[HSE12s] Cs2AgVS4 (Fddd): computed maximum gap around the Fermi energy = 2.564 eV, computed E_gap (HOMO-LUMO) = 2.564 eV